[r2SCAN-D4//ωB97X-D3(BJ)] F⁻ production by DEA to gas-phase TiF₄(NH₃) with TiF₃(NH₃) as the neutral fragment (remark: not checked against measurements): thermodynamic threshold energy at 0 K = 2.64 eV
[r2SCAN-D4//ωB97X-D3(BJ)] H⁻ formation from gaseous AsH(CF₃) by electron-induced ion-pair dissociation, leaving a rearranged As(CF₃)⁺ fragment (remark: not checked against measurements): thermodynamic threshold energy at 0 K = 10.77 eV
[B2GP-PLYP-D3(BJ)//ωB97X-D3(BJ)] MoF₅⁻ + Cl dissociation channel of electron attachment to an isolated MoF₅Cl molecule (remark: not checked against measurements): thermodynamic threshold energy at 0 K = -1.09 eV
[PBE0-D3(BJ)//ωB97X-D3(BJ)] the gas-phase dissociative ionization e⁻ + Ga(CF3)2 → Ga(CF3) + CF3⁺ + 2 e⁻ (remark: not checked against measurements): thermodynamic threshold energy at 0 K = 10.20 eV